formula; space group; system; theory; average nearest-neighbor distance [Å]; extent of the slab's atomic coordinates along the surface normal [Å]; shortest nearest-neighbor distance [Å]
RhBi2 (010) surface; P2_1/c; film thickness 10.2 Å; r2SCAN meta-GGA; 2.659; 8.942; 2.589